DFT results

Within rev-vdW-DF2, Mg in place of one Rh atom 0.7 Å below the stepped Rh(211) surface is found to have a Mg height above the topmost atoms of the clean surface of -0.31 angstrom, a Mg off-centering distance of 0.43 angstrom, a Mg–Rh nearest-neighbour distance of 2.70 angstrom, a QTAIM charge of Mg of 1.46 e and a largest host-lattice atomic displacement u_max of 0.06 angstrom.